Simulation summary

crystal	symmetry	system	theory	average nearest-neighbor outward relaxation at the defect site [Å]	max. displacement of host atoms [Å]
L12 AlFe3	Pm-3m, #221	neutral Fe vacancy (V_Fe), 32-atom supercell	PBEsol	-0.024	0.065
orthorhombic Sn2GeSi3N8	Imm2, #44	neutral Si on the Sn site (Si_Sn), 28-atom supercell	PBE	-0.172	0.185
rock-salt HfN	-	neutral Hf vacancy (V_Hf), 32-atom supercell	PBEsol	0.047	0.051
cubic Sc4Co7Ge6	Im-3m, #229	neutral Sc vacancy (V_Sc), 34-atom supercell	LDA	-0.072	0.130
trigonal GaAl5N6	P31m, #157	neutral N vacancy (V_N) (site 3 of 3), 36-atom supercell	PBE	-0.025	0.074
monoclinic ordered Ga0.5Al0.5As	Cm, #8	neutral Al on the Ga site (Al_Ga) (site 2 of 4), 32-atom supercell	PBEsol	-0.006	0.007
tetragonal Pb2AlNbO6	P4/mmm, #123	neutral Pb vacancy (V_Pb), 30-atom supercell	PBEsol	0.044	0.481
Mg3ZnS4	Cmmm	neutral Zn vacancy, 32-atom cell	PBEsol	0.098	0.103
Cd2SSe	P3m1	neutral Se-on-S antisite (site 2 of 2), 32-atom cell	r2SCAN	0.077	0.090
hexagonal ordered Ge1.5Si1.5N4	P-6, #174	neutral N vacancy (V_N) (next to 3 Si), 28-atom supercell	PBEsol	-0.084	0.088
Nb2SC MAX phase	-	neutral S vacancy (V_S), 32-atom supercell	PBEsol	0.017	0.038
LiNbO2	P63/mmc	neutral O vacancy, 32-atom cell	r2SCAN	0.036	0.080